DFT results

PtSnS₄ (#12) by r2SCAN + spin-orbit coupling → ratio of electrical conductivity to relaxation time along the highest-conductivity axis at 900 K without doping 0.0042 ×10¹⁸ per Ω m s, undoped electrical conductivity over relaxation time along the second principal axis at 900 K 0.0021 ×10¹⁸ per Ω m s, undoped conductivity-to-relaxation-time ratio in the third most conductive principal direction at 900 K 0.0014 ×10¹⁸ per Ω m s